Computed values

PET-OMAD-S (machine-learned potential) gives Ti$_{6}$AlSiC$_{4}$ (P$\bar{6}$m2) (-2% uniaxial strain along [11-20]) an energy difference ΔE with respect to the unstrained lattice of 4.430 meV per atom and a uniaxial stress (tension positive) of -5.932 GPa.
PBE+D3(BJ) predicts that Bi3SbTe6 (Pm) (-1.5% biaxial strain in the (001) plane) has an energy difference ΔE with respect to the unstrained lattice of 3.098 meV per atom and a half-trace of the in-plane stress tensor (compression negative) of -1.014 GPa.
SevenNet-0 (machine-learned potential) gives Ag$_{3}$PS$_{4}$ (Pmn2$_{1}$) (+2.4% biaxial strain in the (001) plane) an energy difference ΔE with respect to the unstrained lattice of 5.047 meV per atom and a half-trace of the in-plane stress tensor (compression negative) of 1.286 GPa.
DFT (PBE) predicts that SnPbSe$_{2}$ (R$\bar{3}$m) (-3.6% biaxial strain in the (10-10) plane, other dimensions held) has an energy difference ΔE with respect to the unstrained lattice of 29.20 meV per atom and a half-trace of the in-plane stress tensor (compression negative) of -4.903 GPa.